Formula; Space group; Case; Method; Result
orthorhombic iron phosphate (FePO4); Imma; (011) face; r2SCAN+U; ionization potential (IP) 8.19 eV
rhombohedral Au2Sb3; R-3m; -; r2SCAN+D4; bulk modulus K 75 GPa
tetragonal TiMnNiO4; P4322; -; r2SCAN+U; average volume per atom 11.1 Å³ per atom
orthorhombic Sc2MgO4; Cmce; -; HSE; magnetization M 0.00 μB/atom
(011) orthorhombic AlCoFe14 surface; Cmmm; -; r²SCAN; E_surf 2.47 J m-2
monoclinic Hg3Cs2I8; Cm; -; r²SCAN; clamped-ion dielectric permittivity ε(∞) 4.24
BeP2; C2/c; -; HSE06 with spin-orbit coupling where it matters, averaged at 300 K, over all directions; HSE06 mean hole effective mass mh* 0.43 m0
alpha-potassium carbonate; -; -; HSE; theoretical VBM–CBM gap 5.30 eV